When the (100) surface of CoPdNi2 (I-4m2) (3.6 Å film) is calculated with HISS, the work function Φ is 4.6 eV. We ran B1WC on a neutral missing mercury atom (v_Hg) in BiHgBaNa (No. 216) (periodic cell with 32 atoms) and found that its calculated largest energy gap near the Fermi level is 1.281 eV and its calculated HOMO-LUMO gap is 1.281 eV.